Calculated properties

DFT-HSE06 predicts that a Ru substitutional on Ti in rutile titanium(IV) oxide (charge +2, spin 1, about C2 symmetry, nucleus: O with 1 Ru at 1.93 Å and 2 Ti at 1.98 to 2.03 Å, 1.93 Å from the atom with the most spin, mean of 2 alike) has a l = 1 component of the spin population in the atom's PAW sphere of 0.117 electrons. DFT-HSE06 gives Ti_Al defect near the interface between amorphous Al2O3 and the amorphous InGa3Zn2O8 beneath it (a-InGa3Zn2O8 side, 0.0 Å from interface 1, site with 5 O nearest neighbors) (remark: one site in one model; one charge is only metastable; the glass itself may hold the carrier) a +1/0 trap level above the valence band edge of amorphous InGa3Zn2O8 of 3.73 eV, a thermodynamic transition level (+1/0), energy below the conduction band minimum of amorphous InGa3Zn2O8 of -0.87 eV, a +1/0 trap level above the valence band edge of amorphous Al2O3 of 3.47 eV and a thermodynamic transition level (+1/0), energy below the conduction band minimum of amorphous Al2O3 of 1.97 eV. DFT-r2SCAN gives a Zn atom (bonded to 4 O; 3.07 Å from the defect) at an O vacancy holding one H (charge +1; as H on metal; the missing O was bonded to 1 In and 3 Zn; nearest metals Zn at 2.0 Å, In at 2.2 Å, Zn at 2.3 Å, In at 3.0 Å and Zn at 3.1 Å) in amorphous In-Zn oxide (In:Zn = 1:1) (remark: such values missed their lab check; a learned potential made the glass; includes a lasting rearrangement of the glass) a nuclear quadrupole coupling constant C_Q of ⁶⁷Zn of -20.5 MHz and a η (EFG) of 0.83. LAK on r²SCAN geometries gives an O atom (bonded to 4 In; 2.86 Å from the defect) at an O vacancy holding one H (charge -1; as H on metal; the missing O was bonded to 4 In; nearest metals In at 2.0 Å, In at 2.4 Å, Zn at 2.6 Å, In at 2.8 Å and In at 2.8 Å) in a-In–Ga–Zn–O with cation ratio In:Ga:Zn = 10:1:1 (remark: such values missed their lab check; a learned potential made the glass; it may ionize in a larger cell; metals trap two of the electrons, and in HSE06 such forms are almost never as stable as charge +1; includes a lasting rearrangement of the glass) a ¹⁷O QCC (C_Q) of -3.56 MHz. ωB97X-D3(BJ) predicts that the exchange reaction VOCl3(g) + SiH2I2(g) → VOCl2I(g) + SiH2ClI(g) has a V-I distance (new bond, first product) of 2.47 Å, a Mayer bond order of the first product's new vanadium–iodine bond of 1.25, a Hirshfeld charge q(V) in the first product of 0.39 e, a distance between the newly bonded Si and Cl atoms in the second product of 2.04 Å, a Mayer bond order of the new Si-Cl bond in the second product of 1.18 and a Si Hirshfeld charge (product 2) of 0.30 e. rev-vdW-DF2 predicts that an ordered monolayer of the amine C8H19N (R-NH2 → RNH2*, R = octyl) on bare Pd(111) (remark: not checked against measurements; r2SCAN+rVV10's magnetism here may be an artefact; a small difference, which magnifies errors) has a ΔE_rxn per additional molecule for a coverage change from 3.81 to 4.36 nm⁻² (exothermic if negative) of -0.7 eV and a ΔE_rxn per additional molecule for a coverage change from 4.36 to 5.09 nm⁻² (exothermic if negative) of -0.8 eV. HISS predicts that a Si substitutional on Hf in hafnium zirconate (Pc) (total magnetic moment 0 μB for q = 0 and 1 μB for q = -1, metastable configuration at q = 0) (remark: one vibration describes it poorly; from an extrapolated curve; such values missed their lab check) has a mean number of phonons emitted (Huang–Rhys factor) on relaxing in charge state -1 from the charge 0 geometry of 63. TASK gives the oxygen-vacancy–hydrogen complex near the interface of amorphous-Al2O3-capped monolayer MoS2 (z = 1.5 Å into amorphous Al2O3, with z = 0 at interface 1) (remark: one site in one model; one charge is only metastable; the passivant doesn't stay bonded at the defect; includes a wider rearrangement of the stack; an unsure charge correction; its depth differs with its charge; the same calculation in HSE06 missed its lab check) an energy separation from the monolayer MoS2 VBM up to the (+3/+1) transition level of 1.93 eV.